compound; space group; system; functional; remark; result
shorted FeCAP made of (001)-oriented Pca21 Hf0.5Zr0.5O2 and W(110) electrodes; -; 8 cation planes, ordered alloy, bcc W strained to fit the film, single-domain abrupt model, P vs cubic fluorite, top-interface electrode layer of Nb instead of W; PBEsol on r²SCAN+rVV10 geometries; "not checked against measurements; such voltages were far off in lab checks, mostly with the wrong sign"; built-in voltage (top electron barrier minus bottom, at zero displacement field) -0.46 V
zirconium on the aluminum site near the interface of a-ZrO2 on a-Al2O3; -; 1.0 Å into the amorphous Al2O3 from interface 1, at a site bonded to 5 O, Fermi level at the VBM of amorphous ZrO2, against hcp Zr and fcc Al; HSE06 hybrid DFT; "one site in one model; not converged with the cell's size; a hybrid's energy for a metal is a doubtful reference; not checked against measurements"; formation energy (charge -1) 4.94 eV
amorphous gallium-zinc oxide (1:1 Ga:Zn); -; "O atom (of a hydroxyl; neighbours Zn at 2.00 Å (which has 5 O), Zn at 2.03 Å (4 O), Zn at 2.04 Å (3 O); H at 0.996 Å; 1.0 Å from the defect) at interstitial H (charge -1; as a hydroxyl; nearest metals Zn at 2.2 Å, Ga at 2.5 Å, Zn at 2.5 Å, Zn at 2.7 Å and Ga at 3.0 Å)"; HSE06 ΔSCF on r²SCAN geometries; "a learned potential made the glass; metals trap two of the electrons; without the cell's charged background, about 0.2 eV higher per unit of positive charge"; core-level O 1s binding-energy shift (relative to its element's mean in the defect-free film) -0.01 eV
baddeleyite-type HfO2; -; N atom occupying an O lattice site complexed with a Ca atom occupying a Hf lattice site (N_O–Ca_Hf), q = +3, 3-coordinate O site, point group C1; PBEsol at r²SCAN's lattice; the structure may be metastable in r2SCAN; mean distance from N to 2 O neighbours (for the defect's N, 96-site cell, one k-point) 1.402 Å
Ru cluster with 4 atoms on θ-TaN(0001), the next N sites being fully occupied by NH; -; lowest-energy structure found, unreacted with the surface; DFT (PBEsol); "the same calculation in r2SCAN+rVV10 missed its lab check; the intact adatom is only metastable; rests on an intact structure that is metastable against reacting with the surface; an idealized termination"; "binding energy per atom against isolated adatoms (positive if bound) 0.88 eV; energy to detach one atom as an isolated adatom 1.19 eV"
a-SiO2 at a surface coverage of 4.1 OH/nm²; -; "reaction (O)2Si(OEt)2* + H2O → (O)2Si(OH)(OEt)* + EtOH (co-reactant's ligand exchange; following O-H* + Si(OEt)4 → O-Si(OEt)3* + EtOH and then O-H* + O-Si(OEt)3* → (O)2Si(OEt)2* + EtOH; the grafted Si is bonded to two O of the surface), periodic cell with a 1.45 nm² cross section"; transition-state theory on HSE06-D3(BJ)//r²SCAN+rVV10; "r2SCAN+rVV10 missed its lab check on barriers; one patch of a glass that a learned potential made"; "log10 of the rate of crossing the barrier in s⁻¹ (from the gas at 1 Torr, per free site, 100 °C) -9.8; log10 of the rate of crossing the barrier in s⁻¹ (from the gas at 1 Torr, per free site, 200 °C) -7.6; log10 of the rate of crossing the barrier in s⁻¹ (from the gas at 1 Torr, per free site, 300 °C) -6.2; log10 of the rate of crossing the barrier in s⁻¹ (from the gas at 1 Torr, per free site, 400 °C) -5.2; log10 of the rate constant of crossing the barrier in s⁻¹ (from the adsorbed state, 100 °C) -5.3; log10 of the rate constant of crossing the barrier in s⁻¹ (from the adsorbed state, 200 °C) -2.1"
BiSbTe3; P2/m; Ga atom occupying a Bi lattice site (Ga_Bi), chemically ordered alloy; G0W0@r²SCAN + r²SCAN+rVV10 relaxation energies; "an unsure finite-size correction; spin-orbit coupling matters here, and is left out; a lower state may be missing; a charge may not be stable; not converged with the cell's size; not checked against measurements"; transition level above valence band (0/-1) 0.39 eV
La-doped HfO2/SiO2 gate stack on Si(001); -; mean line of the regular Hf atoms inside the amorphous HfO2 in a stack; PBEsol ΔSCF on HSE06 geometries; one small model of the interface; difference of the Hf 4f binding energy from that of gaseous HfF4 (the solid's counted from the valence band maximum of Si, and the gas's from the vacuum level) -8.57 eV
amorphous In-Ga-Zn-O (In:Ga:Zn = 2:1:1); -; "Ga atom (bonded to 4 O; 3.89 Å from the defect) at an O vacancy with one H 3.7 Å away (charge -1; as H on metal; the missing O was bonded to 1 In, 1 Ga and 1 Zn; the metals nearest to the vacant site are In at 2.2 Å, In at 2.6 Å, Ga at 3.3 Å, Zn at 3.6 Å and Ga at 3.8 Å)"; r2SCAN meta-GGA; "not checked against measurements; a learned potential made the glass; it may ionize in a larger cell; metals trap two of the electrons, and in HSE06 such forms are almost never as stable as charge +1; includes a lasting rearrangement of the glass; without the cell's charged background, about 0.2 eV higher per unit of positive charge; with the core hole its sign may differ"; "initial-state Ga 1s binding-energy shift (relative to its element's mean in the defect-free film) 0.33 eV; initial-state Ga 1s binding-energy shift (relative to the same atom without the defect) 0.08 eV"
amorphous gallium-zinc oxide (1:2 Ga:Zn); -; "O atom (neighbours Ga at 1.87 Å (which has 4 O), Ga at 1.91 Å (4 O), Ga at 2.01 Å (5 O), Zn at 2.37 Å (4 O); 2.94 Å from the defect) at an O vacancy (charge 0; the missing O was bonded to 1 Ga and 2 Zn; nearest metals Ga at 1.5 Å, Zn at 1.5 Å, Zn at 1.9 Å, Ga at 3.0 Å and Zn at 3.3 Å)"; r²SCAN with half a core hole; "such values missed their lab check; a learned potential made the glass"; "shift of the onset of the O K-edge absorption (relative to the same atom without the defect) -0.54 eV; shift of the centroid of the O K-edge absorption (relative to the same atom without the defect) -0.12 eV"
protolytic ligand substitution of In(CH3)3(g) with CH3CH(CH3)OH(g) that produces In(CH3CH(CH3)O)(CH3)2(g) and releases CH4(g); -; -; transition-state theory with Eckart tunneling on ωB97M-V//ωB97X-D3(BJ); this method missed its lab check on rates; "log10 of the reaction probability per collision (100 °C, high-pressure limit) -10.2; log10 of the reaction probability per collision (200 °C, high-pressure limit) -9.5; log10 of the reaction probability per collision (300 °C, high-pressure limit) -8.9; log10 of the reaction probability per collision (400 °C, high-pressure limit) -8.5"
As vacancy with added NH near the interface of Al2O3 on As-terminated In0.5Ga0.5As(001); -; interface 1 (Al2O3 on the upper As-terminated In0.5Ga0.5As(001) face), 1.1 Å into the In0.5Ga0.5As; HSE06 hybrid DFT; one site in one model; net spin moment (charge state +1) 0.00 μB
diffusion of the Al vacancy along the coincidence interface of RuAl(110) with O-terminated α-quartz SiO2(0001); -; domain-matched at 10:6 surface unit cells, 0° twist, SiO2 carrying strains of 1.1% and -1%; RPBE; "the same calculation in r2SCAN missed its lab check; an idealized interface; may depend on the cell's width; not relaxed in its magnetic state; the interface was relaxed in a higher electronic state"; segregation energy from the same defect in bulk RuAl (negative if bound) -2.45 eV
gaseous InEt2(hmds); -; name: (bis(trimethylsilyl)amido)diethylindium (INCA-1); G0W0@ωB97X-D3(BJ)//ωB97X-D3(BJ); not checked against measurements; "binding energy of occupied level 14 (counted from the highest, with levels of like energy grouped) 14.6 eV; binding energy of occupied level 15 (counted from the highest, with levels of like energy grouped) 15.1 eV; binding energy of occupied level 16 (counted from the highest, with levels of like energy grouped) 16.1 eV; binding energy of occupied level 17 (counted from the highest, with levels of like energy grouped) 19.7 eV; binding energy of occupied level 18 (counted from the highest, with levels of like energy grouped) 21.8 eV; binding energy of occupied level 19 (counted from the highest, with levels of like energy grouped) 22.0 eV"
SiGe (F-43m) with Zn on 1.56% of the Si sites (3.7×10²⁰ cm⁻³); -; ordered alloy, periodic array of neutral dopants, at the undoped r2SCAN lattice, no spin-orbit coupling; TASK on r²SCAN geometries; not checked against measurements; "Fermi level below the valence band edge (undoped host with as many holes in rigid bands) 0.329 eV; density of states at the Fermi level (undoped host with as many holes in rigid bands) 3.6e+21 per eV per cm³"
alpha-Al2O3; R-3c; Ga on Al's site next to Ga on Al's site, charge -1, spin 1/2, about C1 symmetry, nucleus: Al with 6 O at 1.80 to 1.99 Å, 3.72 Å from the atom with the most spin; DD-PBE0 on HSE06 geometries; this charge is never the stable one; "quadrupole coupling eQVzz/h of ²⁷Al -5.09 MHz; net spin on the atom (in its Voronoi cell) 0.003 electrons"
SiHCl3* → SiHCl2* + Cl* step on Ni/Si-terminated NiSi(111) carrying 1.9 preadsorbed N,N'-dimethylacetamidinate (Me-amd) ligands per nm²; -; 1.54 nm² cell, Me-amd: N,N'-dimethylacetamidinate; RPBE//rev-vdW-DF2; "the layer rearranges into a higher form than its reference, and a lower one may exist; the search may have missed a lower arrangement of the layer; the path may rise further; only an estimate, as no saddle converged"; "reverse activation barrier from the separately adsorbed products 2.97 eV; energy of the transition state relative to the gas-phase reactant 1.27 eV"
ordered AlSb0.5As0.5; P-4m2; F at an interstitial site (F_i), chemically ordered alloy; r²SCAN+rVV10 with HSE06 band edges; "a lower state may be missing; a charge may not be stable"; highest stable charge 1 e
amorphous indium-zinc oxide (1:5 In:Zn); -; "O atom (of a hydroxyl; neighbours Zn at 1.94 Å (which has 4 O), In at 2.02 Å (4 O); H at 1.025 Å; 1.02 Å from the defect) at an O vacancy holding two H (charge +2; as one H on metal and a hydroxyl; the missing O was bonded to 2 In and 2 Zn; nearest metals Zn at 1.9 Å, Zn at 1.9 Å, In at 2.6 Å, In at 2.9 Å and Zn at 3.3 Å)"; LAK on r²SCAN geometries; "such values missed their lab check; a learned potential made the glass"; "quadrupole coupling C_Q of ¹⁷O 6.80 MHz; field-gradient asymmetry η 0.26"
ordered Hf0.5Zr0.5O2; Pc; Ta atom occupying a Hf lattice site complexed with a Si atom occupying a Hf lattice site (Ta_Hf–Si_Hf), polar orthorhombic phase, Hf and Zr in alternate (001) planes, charge 0, spin 1/2, about C1 symmetry, nucleus: Ta with 7 O at 1.95 to 2.39 Å, part of the defect and with the most spin; HSE06 hybrid DFT; "transition-metal guests' couplings missed their lab check; this charge is never the stable one; much of the isotropic part may be the PAW potential's error; the PAW potential made test molecules' isotropic parts too large; the orbital term is left out, and may be large; the isotropic part lacks core polarization; in a test radical the isotropic part was over 25% off the all-electron value"; isotropic ¹⁸¹Ta hyperfine coupling a -472 MHz
polar orthorhombic (Pca21) ZrO2 with La on 6.25% of the cation sites and compensating vacancies on 1.56% of the O sites; -; on a (001) polar-phase template at +1% epitaxial strain, in its own energetically favored orientation, one Zr30La2O63 quasirandom configuration; r2SCAN meta-GGA; not checked against measurements; "shortest edge of the pseudocubic cell 5.079 Å; middle edge of the pseudocubic cell 5.150 Å; longest edge of the pseudocubic cell 5.370 Å"
amorphous SiOₓ with x = 1.5 (modelled as Si44O66); -; one NH3 molecule, at one cell's bottleneck, in a ring of 10 Si and 4 O atoms, centred 1.7 Å from the nearest atom of the undisturbed glass, closest contact H to O 1.98 Å; r²SCAN+rVV10; "not checked against measurements; the glass is a bond-switching model; for the intact gas, which may also react with the glass; a lower path may be missing"; "barrier to permeation (highest point of the easiest path through the glass, relative to the free gas) 0.56 eV; barrier to diffusion (highest point of the easiest path through the glass, relative to the lowest site) 1.25 eV; zero-point correction to the barrier to permeation 0.15 eV"
Si(OSiH3)(OH)2–OSiH3 + H3O⁺(aq) (Si–O acid hydrolysis, SiO2 cluster model); -; associative path, 1 extra explicit water, 1 M etchant; LC-ωPBE-D3(BJ)/SMD//B3LYP-D4; "this method missed its lab check; with so few waters the barrier may be far off"; "Gibbs energy barrier at 25 °C (largest rise from the reactants or any minimum reached first) 80.3 kJ/mol; log10 of the Eyring rate per bond in s⁻¹ (25 °C, 1 mol/L of etchant) -1.3"
zircon-type HfSiO4; -; Zn atom occupying a Hf lattice site (Zn_Hf), charge -1, spin 1/2, about Cs symmetry, nucleus: O with 1 Si at 1.63 Å and 2 Hf at 2.12 to 2.30 Å, 2.64 Å from the atom with the most spin, mean of 2 alike; HSE06 hybrid DFT; this charge is never the stable one; "principal ¹⁷O hyperfine value (smallest in size) 1.48 MHz; principal ¹⁷O hyperfine value (middle in size) 1.77 MHz; principal ¹⁷O hyperfine value (largest in size) -22.0 MHz; core-polarization part of the isotropic ¹⁷O hyperfine coupling 6.36 MHz"
a bilayer of WSiGeN4 (N-Si-N-W-N-Ge-N from the bottom) in AbBcBbA BaAcAaB stacking; -; sites lettered from the bottom, anions in capitals; optB86b-vdW; not checked against measurements; "interlayer spacing between the facing atomic planes 2.831 Å; electrostatic potential step (vacuum above minus below) -1074.7 mV; interlayer shear mode of rigid layers 19.6 cm-1; interlayer breathing mode of rigid layers 27.3 cm-1"
breakdown of Al(CH3)3* into Al(CH3)2* and CH3* on an Mo(110) surface carrying a preadsorbed Cl layer of 5.3 atoms per nm²; -; simulation cell of 1.12 nm² in the surface plane; r²SCAN+rVV10//rev-vdW-DF2; "the same calculation in rev-vdW-DF2 missed its lab check on clean surfaces' barriers; the layer rearranges into a higher form than its reference, and a lower one may exist"; energy of the transition state relative to the gas-phase reactant -1.17 eV
InP; F-43m; Ni_In at the P core of the 30° Shockley partial dislocation, Burgers vector 1/6⟨112⟩, line along ⟨110⟩, glide plane (111), core structure: glide set, with its core atoms paired along the line, one defect per 16.7 Å of line; HSE06 on r²SCAN geometries; not checked against measurements; "most stable charge state (at the core, Fermi level at mid-gap) -1 e; most stable charge state (in the bulk, Fermi level at mid-gap) -1 e; transition level above the bulk valence band (0/-1, in the bulk) 0.23 eV"
ZrSiO4; I41/amd; vacancy of O next to interstitial H, charge -3, atom: Zr with 1 H at 1.89 Å, 6 O at 2.22 to 2.75 Å, 1 Si at 2.58 Å and 1 Zr at 3.07 Å, 1.5 Å from the defect; HSE06 ΔSCF on r²SCAN geometries; such values missed their lab check, which had only other elements; core-level Zr 3d binding-energy shift (relative to the perfect crystal) -4.86 eV
Si on Ru's site in amorphous Ru50Ti50; -; mean over sites; RPBE on r²SCAN geometries; "the same calculation in r2SCAN missed its lab check; a learned potential made the glass; sites were chosen for an easy hop of the host's atom"; activation energy of the vacancy hop relative to Ru's own (barrier difference less binding) -0.03 eV
interstitially incorporated C close to where the SiO2 film meets the Si(001) substrate in model 2; -; d = 1.3 Å into Si from interface 1, 3-fold Si coordination for q = +1, 3-fold for q = -2; r2SCAN meta-GGA; "one site in one model; one charge is only metastable; includes a wider rearrangement of the stack; the defect moves or rebonds away from this site; the same calculation in HSE06 missed its lab check"; transition level above valence band of Si (+1/0) -0.22 eV
H/GaAs(110) with 17.7 H atoms nm⁻² adsorbed on the originally clean surface; -; removal of one surface atom as GaH2(g), lateral cell area of 1.35 nm²; r²SCAN+rVV10; "not checked against measurements; a rebuilt layer, which a real surface needn't reach; an upper bound"; removal energy (at the easiest site found, with any ligands taken from the surface) 4.00 eV
amorphous gallium-zinc oxide (5:1 Ga:Zn); -; "O atom (bonded to 2 Ga and 1 Zn; 3.10 Å from the defect) at an O vacancy (charge +2; the missing O was bonded to 2 Ga and 2 Zn; nearest metals Ga at 2.2 Å, Ga at 2.4 Å, Zn at 2.5 Å, Zn at 2.8 Å and Ga at 3.4 Å)"; HSE06 on r²SCAN geometries; "such values missed their lab check; a learned potential made the glass"; quadrupole coupling C_Q of ¹⁷O 5.30 MHz